DFT results

When Ag₄Ti (I4/m) is calculated with HSE06, the theoretical bandgap is 0.00 eV.
We ran MS-PBEl on Co₄Cr₃Mn₅Ge₄ (P4̄3m) (remark: doubtful) and found that its average DOS within approximately ±0.4 eV of the Fermi level is 0.279 states/eV per atom, its DOS spin polarization near EF is 92.52 % and its largest on-site spin moment is 3.041 μB.
We ran r²SCAN on a P_Se center (6-fold site) in As₈Se₃ (R3̄m) (site fraction 1/12) (remark: doubtful: it includes the strain energy of another functional's geometry) and found that its ΔE_sub is 0.35 eV.
When HC₂N₃(110) surface (Cmc2₁) (3.9 Å thick) is calculated with HSE06, the theoretical Eg^dir is 4.163 eV.